Cl3Zr (space group P6_3/mcm)
functional: optB88-vdW//rev-vdW-DF2
remark: not checked against measurements; has imaginary modes; open d shells are described poorly without a U
harmonic enthalpy of formation at 298 K (from solid Zr and Cl2 gas at 1 bar): -1.996 eV/atom

the gas-phase dissociation GeHF2Cl⁻ → GeHF2 + Cl⁻
functional: ωB97M-V//ωB97X-D3(BJ)
remark: not checked against measurements
dissociation energy at 0 K: 1.53 eV